DFT results

Formula, Space group, System, Method, Remark, Result
NiCoPd2Si4, #11, "(2,2) superlattice", DFT (PBEsol), -, mean separation ⟨d⟩ between nickel and its 10 closest neighbors 2.573 angstrom; mean separation ⟨d⟩ between cobalt and its 10 closest neighbors 2.551 angstrom
Ni2CuGe2, #51, -, DFT (PBE), doubtful: the result may have an error that comes from the set-up or the analysis, mean separation ⟨d⟩ between nickel and its 10 closest neighbors 2.510 angstrom
PdNiPt2Ge4, #4, "(2,2) superlattice", DFT (PBE), -, mean separation ⟨d⟩ between nickel and its 10 closest neighbors 2.705 angstrom; mean separation ⟨d⟩ between palladium and its 10 closest neighbors 2.750 angstrom